Simulation summary

At the rev-vdW-DF2 level, SbB<sub>2</sub>N<sub>3</sub> (space group Cmcm, no. 63) (on the lattice of AlB2N3) shows a mean distance to the nearest neighbour of 1.467 Å and a mean distance from the Sb site to its 3 nearest neighbours of 1.935 Å. According to PBEsol, W<sub>3</sub>Hf<sub>3</sub>CN<sub>5</sub> (space group P3m1, no. 156) has a density of states within about 0.4 eV of the Fermi level of 0.422 states/eV per atom. According to PBEsol, MgSc7 (space group P-6m2) (+2.4% biaxial strain in the (0001) plane, other dimensions held) has a density of states within about 0.2 eV of the Fermi level of 1.935 states/eV per atom. According to PBE, MnPbCa<sub>2</sub>O<sub>6</sub> (space group I4/m, no. 87) (remark: doubtful) has a hole mass (harmonic mean over directions) of 2.098 m_e.